Calculated properties

the Zr<sub>2</sub>GaN (10-10) surface (P6<sub>3</sub>/mmc) was studied in r2SCAN meta-GGA (remark: on (10−10), C next to Ga, O to Zr), where its activation barrier E<sub>a</sub> for CO<sub>2</sub>(ads) dissociation calculated with the r2SCAN functional equals 1.12 eV.
Within r2SCAN meta-GGA, the orthorhombic rhodium silicide (011) surface (remark: on (011), C next to Rh, O to Si) is found to have an activation barrier E<sub>a</sub> for CO<sub>2</sub>(ads) dissociation calculated with the r2SCAN functional of 0.73 eV.
The (116) surface of MnNi2 (I41/amd) was studied in r2SCAN meta-GGA (remark: on (116), C next to Ni, O to Mn and Ni), where its activation barrier E<sub>a</sub> for CO<sub>2</sub>(ads) dissociation calculated with the r2SCAN functional equals 0.63 eV and its DFT-r2SCAN energy of side-by-side CO<sub>2</sub> dissociation products equals -1.72 eV.
Within r2SCAN meta-GGA, the NiRhAs (111) surface (P4/nmm) (remark: on (111), C next to Rh, O to Ni) is found to have an activation barrier E<sub>a</sub> for CO<sub>2</sub>(ads) dissociation calculated with the r2SCAN functional of 1.14 eV, a dissociative adsorption barrier of gas-phase CO<sub>2</sub> (r2SCAN) of 1.023 eV and a r2SCAN TS energy for CO<sub>2</sub> dissociation relative to the gas-phase molecule and clean surface of 1.02 eV.
the NiPdGe (001) surface (P4/nmm) was studied in r2SCAN meta-GGA (remark: on (001), C next to Pd, O to Ge and Pd), where its activation barrier E<sub>a</sub> for CO<sub>2</sub>(ads) dissociation calculated with the r2SCAN functional equals 1.83 eV, its dissociative adsorption barrier of gas-phase CO<sub>2</sub> (r2SCAN) equals 1.67 eV, its DFT-r2SCAN energy of side-by-side CO<sub>2</sub> dissociation products equals 1.32 eV and its r2SCAN TS energy for CO<sub>2</sub> dissociation relative to the gas-phase molecule and clean surface equals 1.67 eV.
the HfZnAl (011) surface (Imma) was studied in r2SCAN meta-GGA (remark: on the Hf side of (011), next to Hf), where its activation barrier E<sub>a</sub> for CO<sub>2</sub>(ads) dissociation calculated with the r2SCAN functional equals 0.17 eV and its r2SCAN TS energy for CO<sub>2</sub> dissociation relative to the gas-phase molecule and clean surface equals -2.35 eV.
the BaInSn (10-14) surface (P6<sub>3</sub>/mmc) was studied in r2SCAN meta-GGA (remark: on (10−14), C next to In, O to Ba and In), where its activation barrier E<sub>a</sub> for CO<sub>2</sub>(ads) dissociation calculated with the r2SCAN functional equals 1.04 eV and its r2SCAN TS energy for CO<sub>2</sub> dissociation relative to the gas-phase molecule and clean surface equals -0.05 eV.
The (103) face of tantalum arsenide (TaAs) (I4<sub>1</sub>md) was studied in r2SCAN meta-GGA (remark: on the As side of (103), next to Ta), where its activation barrier E<sub>a</sub> for CO<sub>2</sub>(ads) dissociation calculated with the r2SCAN functional equals 0.60 eV and its DFT-r2SCAN energy of side-by-side CO<sub>2</sub> dissociation products equals -0.94 eV.
the Sc<sub>5</sub>Bi<sub>4</sub>Se (001) surface (I4/mmm) was studied in r2SCAN meta-GGA (remark: on the second side of (001), next to Sc), where its activation barrier E<sub>a</sub> for CO<sub>2</sub>(ads) dissociation calculated with the r2SCAN functional equals 1.49 eV, its dissociative adsorption barrier of gas-phase CO<sub>2</sub> (r2SCAN) equals 0.955 eV and its r2SCAN TS energy for CO<sub>2</sub> dissociation relative to the gas-phase molecule and clean surface equals 0.95 eV.
The (001) surface of ε-Cu3Sn (Pmmn) was studied in r2SCAN meta-GGA (remark: on (001), nearest to Cu), where its activation barrier E<sub>a</sub> for CO<sub>2</sub>(ads) dissociation calculated with the r2SCAN functional equals 1.44 eV, its dissociative adsorption barrier of gas-phase CO<sub>2</sub> (r2SCAN) equals 1.355 eV, its DFT-r2SCAN energy of side-by-side CO<sub>2</sub> dissociation products equals 1.12 eV and its r2SCAN TS energy for CO<sub>2</sub> dissociation relative to the gas-phase molecule and clean surface equals 1.35 eV.